Simulation summary

Mn2SnBr6 (C2/m) by r2SCAN+U+rVV10 -> sizes of spin moments (with spin-orbit coupling, Mn) 4.57 μB